With MS2, we obtain for Sn<sub>2</sub>Pb<sub>6</sub>Se<sub>6</sub>TeS (Imm2) (remark: doubtful: it includes the strain energy of another functional's geometry) a formation energy of -0.46 eV per atom. With r2SCAN meta-GGA, we obtain for lutetium sulfide (Pnma) (under uniaxial strain of +2% in the [001] direction) a volume of 20.5 Å³ per atom. With r2SCAN meta-GGA, we obtain for ZrIr<sub>2</sub>Si<sub>2</sub> (I4/mmm) a bulk modulus of 228 GPa. Calculations on Mg<sub>2</sub>ZrCu (P4/mmm) with HSE06 hybrid DFT yield a density of states within about 0.2 eV of the Fermi level of 0.524 states/eV per atom and a mean Fermi velocity of 7.092 10⁵ m/s. Calculations on Ag9Cu (P4/m) (+1.5% biaxial strain in the (100) plane) with r2SCAN meta-GGA yield a calculated band gap of 0.00 eV. Calculations on Mg<sub>6</sub>Rh<sub>2</sub>Pt (P-3m1) ((0001)-plane biaxial strain: -1%) with WC+SOC yield a density of states within about 0.2 eV of the Fermi level of 0.290 states/eV per atom. Calculations on LaLuCl2Br4 (C2) with SevenNet-l3i5+D3(BJ) (machine-learned potential) yield a formation energy of -2.25 eV per atom. With HSE06 hybrid DFT, we obtain for KNbO3 (P4mm) (+2% biaxial strain in the (110) plane) a calculated band gap of 2.91 eV. With r2SCAN meta-GGA, we obtain for La<sub>2</sub>Pt<sub>2</sub>In (P4/mbm) (remark: without LO-TO splitting) a highest zone-center phonon frequency of 152 cm⁻¹. With PBEsol+SOC, we obtain for Mg<sub>2</sub>GdAg (I4/mmm) a density of states within about 0.4 eV of the Fermi level of 1.163 states/eV per atom, a largest spin moment on one atom of 6.867 μB and a largest orbital moment on one atom, in size of 0.100 μB. Calculations on Cs<sub>2</sub>Ca<sub>2</sub>PAs (Pmma) with DFT (PBEsol) yield an energy relative to the P4mm order of -0.751 meV/atom. With SevenNet-l3i5 (machine-learned potential), we obtain for Ca<sub>3</sub>Ta<sub>2</sub>O<sub>3</sub>Se<sub>4</sub> (P6<sub>3</sub>) a bulk modulus of 49 GPa. With TM, we obtain for CrFeIr2 (Pmmm) (remark: doubtful) a net magnetic moment of 0.50 μB per atom. Calculations on CZTS (C2) with B3PW91 yield a calculated band gap of 1.64 eV. Calculations on Hf4CrFe3 (P4/mmm) with DFT (PBEsol) yield a formation energy of -0.23 eV per atom. With HSE06 hybrid DFT, we obtain for La<sub>2</sub>YScO<sub>6</sub> (P2<sub>1</sub>/c) ((001)-plane biaxial strain: -0.8%) a longest distance from Y to its first shell of neighbours of 2.270 Å and a strain normal to the (001) plane of 0.815 %.